First-principles data

## InO2Sc3 (Pmmn, No. 59), V_O⁰, 24-atom supercell
r²SCAN+rVV10 results
density of states within about 0.4 eV of the Fermi level: 0.433 states/eV per atom

## Se2Si (P-4m2, No. 115)
rSCAN results
calculated band gap: 1.3 eV
expt.: Se2Si (phase not stated): band gap = 2.4 eV